DFT results

[r²SCAN+rVV10] CoSbSe in P213: bulk modulus K = 115 GPa
[r²SCAN+rVV10] V3KO8 in Pc: bulk modulus K = 32 GPa
[r2SCAN] W2NbB in P42/n: bulk modulus K = 286 GPa
[r2SCAN] IrCoSi in Pnma: bulk modulus K = 252 GPa
[r2SCAN] Y2O6S in C2/c: bulk modulus K = 132 GPa
[r2SCAN] PtYAs in P-6m2: bulk modulus K = 121 GPa
[r²SCAN+U] ScMoO3 in R-3: bulk modulus K = 194 GPa
[r²SCAN+rVV10] OsSiS in P21/c: bulk modulus K = 188 GPa
[r2SCAN] SrLa12Sn2TcO24 in P1: bulk modulus K = 108 GPa
[r2SCAN] Zn2Ti3O8 in P4332: bulk modulus K = 140 GPa
[r2SCAN] InAlO3 in C2/m: bulk modulus K = 163 GPa
[r²SCAN+rVV10] Ni5Ge2Bi in P63/mmc: bulk modulus K = 162 GPa